Simulation summary

crystal & space group & system & method & remark & result \\
\hline
NbAu4(1 1 0) & I4/m & t_film = 4.5 Å & DFT-r2SCAN & - & computed bandgap energy 0.00 eV \\
Ta4SnC2As & P-6m2 & neutral Sn antisite on the As site, 32-atom supercell, referenced to the pure elements & SevenNet-l3i5 (machine-learned potential) & - & ΔEf 1.64 eV \\
Zr3NiSi3 & C2/m & Ge substitutional on Si (next to 1 Ni, 1 Si and 7 Zr), 16.7% Ge-doped & rMS-RPBEl & - & electronic DOS in a window of about ±0.4 eV centered on the Fermi energy 0.486 states/eV per atom \\
AgCu8Se6 & R-3 & - & vdW-DF2 & - & electronic DOS in a window of about ±0.4 eV centered on the Fermi energy 0.547 states/eV per atom \\
Sn5Ge8C & Cm & Pb substituting for Sn (site 5 of 5), 1 in 15 & PET-OMAD-S (machine-learned potential) & - & substitutional energy 0.62 eV \\
Ti4InC2P(11-20) & P-6m2 & t_film = 7.8 Å & TASK & - & electronic DOS in a window of about ±0.2 eV centered on the Fermi energy 0.464 states/eV per atom \\
HfZrSeTe3 & Cm & sheet, 1 layer & vdW-DF-C09 & - & electronic DOS in a window of about ±0.2 eV centered on the Fermi energy 0.205 states/eV per atom \\
Bi2InS4I(0 1 0) & C2/m & t_film = 5.9 Å & DFT-HSE06 & - & electron affinity 4.02 eV \\
InGa4As3Sb2 & R3m & - & DFT-r2SCAN & - & a-axis length 4.206 Å; unit cell dimension c 51.56 Å; density ρ 5.434 g/cm³; mean NN distance 2.532 Å; minimum interatomic distance 2.452 Å \\
Ni3Pt & P63/mmc & - & DFT-PBEsol & - & electronic DOS in a window of about ±0.4 eV centered on the Fermi energy 1.611 states/eV per atom; near-EF spin polarization -57.67 %; isotropic shear modulus μ (Hill approximation) 79.26 GPa; E_Hill 214.3 GPa; C11 376.0 GPa; C12 187.2 GPa \\
Ag5SF4 & I4/m & - & DFT-PBEsol & without LO-TO splitting & top zone-centre optical mode 317 cm⁻¹ \\
Mg6InAl & P4/mmm & Sn substitutional on Mg (next to 4 In and 8 Mg), 1/24 substitution & PET-OMat-S (machine-learned potential) & - & substitutional energy -0.14 eV \\